First-principles data

| crystal | space group | system | method | remark | result |
|---|---|---|---|---|---|
| PdSi (palladium monosilicide) | Pnma | MnP-type, b < a < c, uniaxial tension along [100], all other stress components relaxed | PBEsol | the same calculation in r2SCAN missed its lab check; in r2SCAN an instability sets in before the peak | ideal tensile strength (first maximum of the true stress) 14.8 GPa |
| Mg segregated to a substitutional site at the Σ5 (310)[001] STGB in fcc Cu | - | 0.20 nm² of boundary per Mg atom, tensile test along the boundary normal at T = 0 K, in-plane lattice constants held fixed, 40-site bicrystal, shortest in-plane dimension 3.6 Å, boundary separation 12 Å | RPBE | not checked against measurements; usually a few % past an instability | ideal tensile strength (maximum normal stress) 12.4 GPa |
| W (tungsten) | Im$\bar{3}$m | ordered substitutional alloy with Pd occupying 1/16 of the W sites, W$_{15}$Pd (Pm-3m), neutral cell, [100] uniaxial tension with lateral and shear stresses relaxed | PBEsol | not checked against measurements; earlier instabilities weren't tested | ideal tensile strength (first maximum of the true stress) 21.9 GPa; engineering tensile strain at peak stress 12.5 %; change in ideal tensile strength relative to the pure host -26.7 % |
| HfC (hafnium carbide) | Fm$\bar{3}$m | under [111] uniaxial tensile stress | r²SCAN | this method missed its lab check; in r2SCAN an instability sets in before the peak | ideal tensile strength (first maximum of the true stress) 87.2 GPa; ideal strength normalized by Young's modulus 0.193 |
| BaF$_{2}$ (barium fluoride) | Fm$\bar{3}$m | fluorite structure, uniaxial tension along [111], all other stress components relaxed | r²SCAN | this method missed its lab check | ideal tensile strength (first maximum of the true stress) 6.16 GPa; ideal strength normalized by Young's modulus 0.089 |
| Ru (ruthenium) | P6$_{3}$/mmc | ordered substitutional alloy with Al occupying 1/16 of the Ru sites, Ru$_{15}$Al (P$\bar{6}$m2), uncharged cell, stretched in the [0001] direction with all other strains free to relax | RPBE | not checked against measurements; earlier instabilities weren't tested; the pure host has one before its peak | ideal tensile strength (first maximum of the true stress) 30.1 GPa; engineering tensile strain at peak stress 12.5 %; change in ideal tensile strength relative to the pure host -24.4 % |
| substitutional Pb at the Σ7 (321)[$\bar{1}$11] symmetric tilt grain boundary in fcc Al | - | 0.30 nm² of boundary per Pb atom, tensile test along the boundary normal at T = 0 K, in-plane lattice constants held fixed, 52-site bicrystal, shortest in-plane dimension 4.9 Å, boundary separation 14 Å | RPBE | not checked against measurements; a rearranged structure's, as its atoms slid first; usually a few % past an instability | ideal tensile strength (maximum normal stress) 5.6 GPa |